Calculated properties

Crystal; Space group; Functional; Colour CIELAB (L*); Colour CIELAB (a*); Colour CIELAB (b*); Colour CIELAB (C*)
AlSc4N3; P63/mmc, #194; r2SCAN; 63; 4; 4; 5
Ir2CoY8; C2/m, #12; r2SCAN; 77; -3; 2; 3
Mg6CaSr; Amm2, #38; r2SCAN; 91; 0.00; 4; 4
Ba2Pd6SbP; R-3m; r2SCAN; 75; -3; 3; 5
IrAl3; P42/mnm; r2SCAN; 77; 1; -2; 2
PtY6As2Te3; C2/m, #12; r2SCAN+rVV10; 59; 0.00; -9; 9
Cr2WV; P4/mmm, #123; r2SCAN; 81; -1; 1; 2
Ti2NiAs; P21/m; r2SCAN; 76; 0.00; -1; 1
Sn2In3AgSe8; R3m, #160; r2SCAN+rVV10; 60; -2; -2; 3
Bi4HfSc3; Cmmm, #65; r2SCAN+rVV10; 74; 0.00; 1; 1
CuPt2Mg3; Cmmm, #65; r2SCAN; 87; 0.00; 5; 5
Sn2La6AsSe3; C2/m, #12; r2SCAN+rVV10; 63; -2; -2; 2
Ca2MgAu2Ga3; Cm; r2SCAN; 79; 1; -2; 3
GaCu; Pnma, #62; r2SCAN; 87; 0.00; -3; 3
ScMgRhAu; F-43m; r2SCAN; 72; 10; 4; 10
ZnNi4Y2P3; P-4m2, #115; r2SCAN; 71; 3; 0.00; 3
LuCoGa5; P4/mmm; r2SCAN; 78; 1; -8; 8
Sn6RhLa2; Amm2, #38; r2SCAN; 77; 1; 4; 4
Ga12Cu6Ca; R-3m, #166; r2SCAN; 91; 0.00; 2; 2
Al3Cu2NiTiSc2; Amm2, #38; r2SCAN; 79; 0.00; 6; 6
In3Au8Ge2; C2/m, #12; r2SCAN; 88; 0.00; 2; 2
ZnCo3Ti2; P4/mmm, #123; r2SCAN; 78; -3; 0.00; 3
RhMoP; P-62m, #189; r2SCAN; 76; 5; 0.00; 5
CaAuGe2; Cmcm; r2SCAN; 71; 8; -2; 9